Calculated properties

We ran r²SCAN+rVV10 on a surface W atom (bonded to 10 W, and to O and C of the adsorbate; 0.1 Å above the adsorbate-free surface's top heavy atom; one of 4 alike) beside reacted W(CO)6 (split into C5O5W (on W) and CO (on W)) on uncovered (110) face of tungsten (adsorbed at an areal density of 0.88/nm²) (remark: other products may be lower) and found that its shortest W–W bond length is 2.70 angstrom, its length of the longest tungsten–tungsten bond is 3.18 angstrom, its r(W_surf–O_ads) is 2.34 angstrom and its r(W_surf–C_ads) is 2.37 angstrom. We ran rev-vdW-DF2 on r²SCAN+rVV10 geometries on one Cl2 molecule in Si4O5N2 with an amorphous structure (at one cell's limiting aperture, a ring window of 8 Si, 2 N and 6 O atoms, centered 1.82 Å from the closest atom of the undeformed glass, nearest contact Cl–O 2.64 Å) (remark: not checked against measurements; a learned potential made the glass; for the intact gas, which may also react with the glass) and found that its permeation activation energy EP (maximum along the most favorable pathway through the glass, measured from the free gas) is 1.95 eV and its percolation barrier for diffusion through the glass, measured from the deepest site is 1.82 eV. When the point defect La_Hf in ZrHfO4 (No. 7) (polar orthorhombic phase, Hf and Zr in alternate (001) planes, charge +1, spin 1, about C1 symmetry, nucleus: Hf with 7 O at 2.01 to 2.24 Å, 2.2 Å from the atom with the most spin) is calculated with HSE06 (remark: a lower, rearranged state exists; the defect's images may have set the spin's place; the isotropic part lacks core polarization), the ¹⁷⁷Hf isotropic hyperfine parameter a_iso is -11.3 MHz and the axial hyperfine constant b of hafnium-177 with A∥ = a + 2b is -0.40 MHz. When a Zn atom (neighbours O at 2.06, 2.10, 2.12 and 2.41 Å; H at 1.55 Å; nearest metal In at 2.88 Å; 1.55 Å from the defect) at interstitial H (charge -1; as H on metal; nearest metals Zn at 1.5 Å, Ga at 2.1 Å, In at 3.3 Å, Zn at 3.4 Å and Ga at 3.5 Å) in amorphous InGaZnO_x (In/Ga/Zn molar ratio 1/2/1) is calculated with HSE06 on r²SCAN geometries (remark: such values missed their lab check; a learned potential made the glass; usually not the lowest form at this charge; includes a lasting rearrangement of the glass), the electric quadrupole interaction constant C_Q(⁶⁷Zn) is -32.0 MHz and the quadrupole asymmetry parameter η is 0.32. We ran rev-vdW-DF2 on ring-closed C(CCH3)CCHCHCH adsorbed on the silicon-terminated (111) face of NiSi2 (remark: this method missed its lab check) and found that its ΔE_form (ref. CH4(g) and H2(g)) is 7.66 eV. When the reaction CO2* → CO* + O* on Al/Rh-terminated RhAl(110) is calculated with RPBE//rev-vdW-DF2 (remark: not checked against measurements), the ΔrE for separately adsorbed species is -1.28 eV. When AlCl2F adsorbed on Al-terminated γ-TiAl(110) is calculated with RPBE//rev-vdW-DF2 (remark: the same calculation in rev-vdW-DF2 missed its lab check on binding energies), the adsorption free energy in the harmonic approximation at 200 °C and 10 Pa is -0.08 eV, the adsorption free energy in the harmonic approximation at 300 °C and 10 Pa is 0.18 eV and the adsorption free energy in the harmonic approximation at 400 °C and 10 Pa is 0.44 eV. When the gas-phase dissociative ionization e⁻ + ReO(OH) → Re(OH) + O⁺ + 2 e⁻ is calculated with PBE0-D3(BJ)//ωB97X-D3(BJ) (remark: not checked against measurements), the thermodynamic energy threshold E_thr at 0 K is 20.48 eV.